DFT results

SiGe (space group R-3m), -1.5% biaxial strain in the (11-20) plane | PBEsol | lowest optical phonon at the zone centre (negative if imaginary): 69.00 cm⁻¹
GaAlAsSb (space group R3m, rhombohedral), under biaxial strain of -1% in the (10-10) plane | PBEsol | lowest optical phonon at the zone centre (negative if imaginary): 50.04 cm⁻¹
Al2AsSb (space group R3m), -0.75% biaxial strain in the (0001) plane | PBE+D3 | lowest optical phonon at the zone centre (negative if imaginary): 59.80 cm⁻¹
NaYSi2O6 (space group P4/mmm, tetragonal) | SevenNet-l3i5 (machine-learned potential) | lowest optical phonon at the zone centre (negative if imaginary): 149.3 cm⁻¹
Fe3CoNi8 (space group Pmmm) | MACE-MPA-0 (machine-learned potential) | lowest optical phonon at the zone centre (negative if imaginary): 110.7 cm⁻¹
CdI2-type MgCl2, under biaxial strain of +1% in the (0001) plane | PET-OMat-S+D3(BJ) (machine-learned potential) | lowest optical phonon at the zone centre (negative if imaginary): 158.7 cm⁻¹
gray antimony (Sb) | r2SCAN | lowest optical phonon at the zone centre (negative if imaginary): 112.5 cm⁻¹
tetragonal TiH2, under biaxial strain of +1% in the (110) plane | r2SCAN | lowest optical phonon at the zone centre (negative if imaginary): 1071 cm⁻¹